Computed values

Within r2SCAN+rVV10 + transition-state theory with a kT/h prefactor, a missing O atom near the interface of La-doped HfO2/SiO2 on an Si(001) substrate (4.8 Å into the amorphous HfO2 from interface 2, the first interface of SiO2 with HfO2, total charge 0, reaction: the O vacancy + H2 → 2 H on its cations) (remark: one path at one site in one model; the reactants have a lower arrangement; not checked against measurements) is found to have a decadic logarithm of the forward rate constant in 1/s, corrected for zero-point energy, at 125 °C of 10.9 and a decadic logarithm of the forward rate constant in 1/s, corrected for zero-point energy, at 400 °C of 11.9.